Calculated properties

At the r2SCAN+rVV10 level, triclinic ordered As2Te0.5Se2.5 (P-1, No. 2) shows a V/N of 27.0 Å3/atom.
According to G0W0 from r2SCAN, before the exciton, rhombohedral TiLi2Cl6 (R-3, No. 148) has a calculated fundamental gap from G0W0 without electron–hole interaction of 4.42 eV.
According to the learned potential PET-OMat (on structures that it relaxed and DFT didn't), tetragonal MnLiP (P4/nmm, No. 129) (ion: Li, by: vacancy) has a Li vacancy migration barrier from a machine-learned potential of 0.04 eV and a 3D percolation barrier for lithium vacancy hopping, computed with a machine-learning force field (MLFF) of 0.72 eV.
According to r²SCAN, monoclinic CoGd2Ge2 (C2/m, No. 12) has a formation enthalpy of -0.73 eV/atom.
According to r2SCAN+rVV10, tetragonal Ga5CuTe8 (P-42m, No. 111) has a net magnetization of 0.00 μB/atom.
At the r2SCAN+U level, orthorhombic FeScO4H2 (Fdd2, No. 43) shows a largest altermagnetic band splitting of 0.31 eV, an average altermagnetic spin splitting of 0.067 eV and an altermagnetic (AM) stabilisation energy ΔE = min(E_non-AM) − min(E_AM) of 49.5 meV per magnetic atom.
According to GGA-PBE, orthorhombic MoZrSrO6 (P21212, No. 18) has a V/N of 14.2 Å3/atom.
According to HSEsol, Ag2Br3 (P-1) has a net magnetization of 0.03 μB/atom.